Calculated properties

hydroxylated α-Al2O3(0001), with 15.3 bridging OH per nm², surface Al atom (bonded to 5 O; 1.4 Å below the adsorbate-free surface's top heavy atom) beside intact adsorbed BCl3, coverage 0.73 per nm² | HSE06 ΔSCF on r2SCAN+rVV10 geometries (remark: its lab check passed, but had no case like this; its calibration, in a metal, may not carry over; a bond of the surface opens) | Al 2p3/2 XPS binding energy referred to the vacuum level of the surface before adsorption and calibrated to a single measured peak: 77.92 eV
pristine Al(111), surface Al atom (bonded to 9 Al, and to C of the adsorbate; 0.1 Å above the adsorbate-free surface's top heavy atom; one of 3 alike) beside reacted CF2 (split into CF (on Al) and F (on Al)), coverage 0.91 × 10¹⁴ cm⁻² | RPBE ΔSCF on r2SCAN+rVV10 geometries (remark: its lab check passed, but had no case like this; other products may be lower) | Fermi-referenced Al 2p3/2 XPS binding energy calibrated to a single measured peak: 72.55 eV | ΔEB(Al 2p3/2) relative to the substrate line: -0.09 eV
bare NiAl(110), surface Al atom (bonded to 6 Ni and 2 Al, and to N of the adsorbate; 0.2 Å above the adsorbate-free surface's top heavy atom) beside intact adsorbed N2H4, coverage 1.08 per nm² | PBEsol ΔSCF on r2SCAN+rVV10 geometries (remark: its lab check passed, but had no case like this; its calibration, in a metal, may not carry over) | Fermi-referenced Al 2p3/2 XPS binding energy calibrated to a single measured peak: 72.70 eV
clean RuAl(110), surface Al atom (bonded to 6 Ru and 3 Al, and to N of the adsorbate; level with the adsorbate-free surface's top heavy atom) beside adsorbed atomic N, coverage 1.00 × 10¹⁴ cm⁻² | r2SCAN ΔSCF on r2SCAN+rVV10 geometries (remark: its lab check passed, but had no case like this; its calibration, in a metal, may not carry over) | Fermi-referenced Al 2p3/2 XPS binding energy calibrated to a single measured peak: 72.21 eV
clean AlN(10-10), surface Al atom (bonded to 3 N, and to N of the adsorbate; level with the adsorbate-free surface's top heavy atom) beside intact adsorbed pyridine, coverage 1.08 × 10¹⁴ cm⁻² | HSE06 ΔSCF on r2SCAN+rVV10 geometries (remark: its lab check passed, but had no case like this; its calibration, in a metal, may not carry over) | Al 2p3/2 XPS binding energy referred to the vacuum level of the surface before adsorption and calibrated to a single measured peak: 77.86 eV
α-cristobalite SiO2(101) with 4.9 single silanols per nm², Al atom (bonded to C and 2 Cl, and to O of the surface) of intact adsorbed AlMeCl2, coverage 0.61 per nm² | PBEsol ΔSCF on r2SCAN+rVV10 geometries (remark: its lab check passed, but had no case like this; its calibration, in a metal, may not carry over) | Al 2p3/2 XPS binding energy referred to the vacuum level of the surface before adsorption and calibrated to a single measured peak: 80.03 eV